crystal & space group & method & density of electronic states g(E) within roughly 0.2 eV on either side of the Fermi level [states/eV per atom] & average vF [10⁵ m/s] & total energy per atom referenced to the zinc-blende (B3) structure [meV/atom] \\
\hline
NiAs-type BeTe & P63/mmc & PBE & 0.161 & 5.624 & 488.3 \\